First-principles data

Q: What does DFT (PBEsol) give for NaLiLa2Sn4O12 [Pm]?
A: The hole mass (harmonic mean over directions) is 2.569 m_e.

Q: What does DFT (PBE) give for Al4P2AsSb [Cm] (+3% uniaxial strain along [010])?
A: The hole mass (harmonic mean over directions) is 0.246 m_e, the energy relative to the unstrained cell is 6.480 meV/atom and the uniaxial stress, positive in tension is 2.909 GPa.

Q: What does LAK give for AlSi2TaO8 [I-4m2]?
A: The hole mass (harmonic mean over directions) is 1.916 m_e.

Q: What does r2SCAN meta-GGA give for InYAl2N4 [Cm]?
A: The hole mass (harmonic mean over directions) is 1.549 m_e.

Q: What does DFT-LDA give for realgar (arsenic monosulfide) ([010]–[001] shear strain: +1.8%)?
A: The hole mass (harmonic mean over directions) is 1.163 m_e.

Q: What does DFT-LDA give for YBiGaN3 [P3m1]?
A: The hole mass (harmonic mean over directions) is 0.283 m_e.

Task: estimate the revTPSS result for Ga3AlN4 [Pm] (biaxially strained by -1% in the (001) plane).
Answer: hole mass (harmonic mean over directions) 0.502 m_e

Q: What does GFN1-xTB (tight binding) give for α-silicon nitride?
A: The hole mass (harmonic mean over directions) is 2.412 m_e.